Computed values

An O atom (bonded to 2 Ga and 1 Zn at 1.85 to 1.94 Å) in amorphous Ga-Zn-O with Ga:Zn = 2:1 (no defects, quench #3) was studied in LAK on r²SCAN geometries (remark: such values missed their lab check; a learned potential made the glass), where its electric quadrupole coupling constant C_Q of the O-17 nucleus equals 5.38 MHz.

An O atom (bonded to 1 Ga and 3 Zn at 1.88 to 2.13 Å) in amorphous multicomponent oxide with In, Ga and Zn cations in a mole ratio of 1:1:2 (no defects, quench #8) was studied in LAK on r²SCAN geometries (remark: such values missed their lab check; a learned potential made the glass), where its electric quadrupole coupling constant C_Q of the O-17 nucleus equals -1.94 MHz.

An O atom (bonded to 1 In and 3 Zn at 1.98 to 2.15 Å) in amorphous multicomponent oxide with In, Ga and Zn cations in a mole ratio of 1:3:6 (no defects, quench #8) was studied in r²SCAN with semicore states (remark: such values missed their lab check; a learned potential made the glass), where its electric quadrupole coupling constant C_Q of the O-17 nucleus equals 1.87 MHz.

An O atom (bonded to 3 In and 1 Zn; to 2 In and 1 Zn without the defect; 3.84 Å from the defect) at an O vacancy (charge 0; the missing O was bonded to 4 In; nearest metals In at 1.7 Å, In at 2.4 Å, In at 2.5 Å, In at 2.8 Å and Zn at 3.7 Å) in amorphous In-Zn-O with In:Zn = 2:1 was studied in HSE06 on r²SCAN geometries (remark: such values missed their lab check; a learned potential made the glass; includes a lasting rearrangement of the glass), where its electric quadrupole coupling constant C_Q of the O-17 nucleus equals -2.46 MHz.

An O atom (bonded to 1 Ga and 3 Zn; to 1 Ga and 2 Zn without the defect; 2.49 Å from the defect) at interstitial H (charge -1; as H on metal; nearest metals Zn at 1.7 Å, Ga at 1.7 Å, Ga at 2.7 Å, Zn at 2.8 Å and Zn at 3.1 Å) in amorphous Ga-Zn-O with Ga:Zn = 1:2 was studied in LAK on r²SCAN geometries (remark: such values missed their lab check; a learned potential made the glass; usually not the lowest form at this charge), where its electric quadrupole coupling constant C_Q of the O-17 nucleus equals 2.84 MHz.

An O atom (bonded to 1 In and 3 Zn; 3.78 Å from the defect) at an O vacancy holding two H (charge +2; as one H on metal and a hydroxyl; the missing O was bonded to 3 In and 1 Zn; nearest metals Zn at 1.7 Å, In at 2.0 Å, In at 2.6 Å, In at 3.0 Å and In at 3.6 Å) in amorphous In-Zn-O with In:Zn = 1:3 was studied in HSE06 on r²SCAN geometries (remark: such values missed their lab check; a learned potential made the glass), where its electric quadrupole coupling constant C_Q of the O-17 nucleus equals 1.79 MHz.

An O atom (bonded to 2 In and 1 Ga; 3.54 Å from the defect) at interstitial H (charge -1; as H on metal; nearest metals In at 1.9 Å, In at 2.0 Å, Ga at 3.2 Å, Ga at 3.2 Å and In at 3.5 Å) in amorphous In-Ga-O with In:Ga = 1:2 was studied in r2SCAN (remark: such values missed their lab check; a learned potential made the glass; usually not the lowest form at this charge; includes a lasting rearrangement of the glass), where its electric quadrupole coupling constant C_Q of the O-17 nucleus equals 5.07 MHz and its electric field gradient asymmetry parameter equals 0.27.

Within LAK on r²SCAN geometries, an O atom (bonded to 2 In and 2 Ga; 3.03 Å from the defect) at an O vacancy (charge +2; the missing O was bonded to 3 Ga; nearest metals Ga at 2.2 Å, Ga at 2.2 Å, Ga at 2.8 Å, Ga at 2.9 Å and Ga at 3.5 Å) in amorphous In-Ga-O with In:Ga = 1:1 (remark: such values missed their lab check; a learned potential made the glass) is found to have an electric quadrupole coupling constant C_Q of the O-17 nucleus of 3.15 MHz.

An O atom (bonded to 3 In and 1 Zn; 3.18 Å from the defect) at an O vacancy with one H 2.1 Å away (charge -1; as H on metal; the missing O was bonded to 2 Ga and 1 Zn; the metals nearest to the vacant site are Ga at 1.6 Å, Zn at 1.9 Å, Ga at 1.9 Å, Ga at 2.7 Å and Zn at 3.4 Å) in amorphous multicomponent oxide with In, Ga and Zn cations in a mole ratio of 2:1:1 was studied in LAK on r²SCAN geometries (remark: such values missed their lab check; a learned potential made the glass; it may ionize in a larger cell; metals trap two of the electrons, and in HSE06 such forms are almost never as stable as charge +1), where its electric quadrupole coupling constant C_Q of the O-17 nucleus equals -2.64 MHz.

An O atom (bonded to 2 Ga and 1 Zn; 2.54 Å from the defect) at interstitial H (charge -1; as a hydroxyl; nearest metals Ga at 2.5 Å, Zn at 2.5 Å, Ga at 2.6 Å, Ga at 2.7 Å and Ga at 2.9 Å) in amorphous Ga-Zn-O with Ga:Zn = 5:1 was studied in HSE06 on r²SCAN geometries (remark: such values missed their lab check; a learned potential made the glass; metals trap two of the electrons), where its electric quadrupole coupling constant C_Q of the O-17 nucleus equals 5.31 MHz.

Within HSE06 on r²SCAN geometries, an O atom (bonded to 1 In, 1 Ga and 2 Zn; 2.98 Å from the defect) at an O vacancy with one H 3.0 Å away (charge -1; as H on metal; the missing O was bonded to 2 In and 1 Zn; the metals nearest to the vacant site are In at 1.4 Å, In at 2.4 Å, Zn at 2.6 Å, Ga at 3.1 Å and In at 3.7 Å) in amorphous InGaZnO4 with a low mass density of 4.75 g cm⁻³ (remark: such values missed their lab check; a learned potential made the glass; metals trap two of the electrons, and in HSE06 such forms are almost never as stable as charge +1) is found to have an electric quadrupole coupling constant C_Q of the O-17 nucleus of 2.30 MHz.

Within LAK on r²SCAN geometries, an O atom (bonded to 2 Ga and 1 Zn; 3.10 Å from the defect) at an O vacancy (charge +2; the missing O was bonded to 2 Ga and 2 Zn; nearest metals Ga at 1.8 Å, Ga at 2.0 Å, Zn at 2.1 Å, Zn at 2.6 Å and Zn at 3.4 Å) in amorphous Ga-Zn-O with Ga:Zn = 1:1 (remark: such values missed their lab check; a learned potential made the glass) is found to have an electric quadrupole coupling constant C_Q of the O-17 nucleus of 4.29 MHz.